Simulation summary

At the PBE+U level, Na2MnP2O8 in P4bm shows a maximum site-projected spin moment of 2.750 μB.

According to MACE-MPA-0 (machine-learned potential), tetragonal V8CN in P4/mmm has a frequency of the lowest Γ-point optical mode (negative values denote imaginary frequencies) of 76.37 cm^-1.

At the PBE+D3(BJ) level, trigonal GaAlAsSb in P3m1 (+2% biaxial strain in the (0001) plane, other dimensions held) shows an energy difference ΔE with respect to the unstrained lattice of 9.056 meV per atom and a mean in-plane stress σ∥ (positive = tensile) of 2.770 GPa.

At the PBE+D3(BJ) level, W3MoSe4Te4 in Pmm2 shows an E_f of -0.35 eV per atom.